Calculated properties

Hg3MgSeTe3 [R3m, No. 160], +1.6% equibiaxial strain in (0001) by HSE -> average volume per atom 34 Å³ per atom
WV [Fd-3m, No. 227], +0.75% equibiaxial strain in (111) by r²SCAN -> average volume per atom 15 Å³ per atom
WCr2 [Fmmm, No. 69] by GGA-PBEsol -> average volume per atom 13 Å³ per atom
CdZn3Se2STe [Cm] by GGA-PBEsol -> average volume per atom 24 Å³ per atom
CuCl3 [C2/m], -2.4% uniaxial strain along [001] by r²SCAN+D4 -> average volume per atom 22 Å³ per atom
K3Fr2I2Br3 [C2/m, No. 12] by HSE -> average volume per atom 48 Å³ per atom
Cd3PbSe2Te2 [Amm2, No. 38] by PET-MAD-S 1.6 (machine-learned potential) -> average volume per atom 33 Å³ per atom
ZrHf2CN2 [P3m1, No. 156], -1.5% uniaxial deformation along [11-20] by HSE12s -> average volume per atom 12 Å³ per atom
IrCrTe [Cmcm, No. 63] by HSE06+D3(BJ) -> average volume per atom 18 Å³ per atom
Mg3CuNi2 [P-3m1, No. 164] by DFT-LDA -> average volume per atom 14 Å³ per atom
SrCd4O5 [I4/m, No. 87] by PET-MAD-S 1.6 (machine-learned potential) -> average volume per atom 14 Å³ per atom
Nb2NaLiO6 [Pmm2, No. 25] by SevenNet-l3i5 (machine-learned potential) -> average volume per atom 13 Å³ per atom
CuKH2 [C2/m, No. 12] by vdW-DF-cx -> average volume per atom 15 Å³ per atom
SrH2PbO2BrCl [Cm, No. 8] by GGA-PBEsol -> average volume per atom 18 Å³ per atom
Hg2Cd3S4Te [Imm2, No. 44], at a pressure of 4 GPa by r²SCAN -> average volume per atom 26 Å³ per atom
Ba3In2As3P [C2], at 1 GPa by PET-OMat-S (machine-learned potential) -> average volume per atom 32 Å³ per atom